DFT results

vdW-DF-cx gives a neutral indium self-interstitial (Inᵢ) in monoclinic InS₄Zr₂ (P2/m, monoclinic) (periodic cell with 28 atoms) a density of states within about 0.4 eV of the Fermi level of 0.357 states/eV per atom.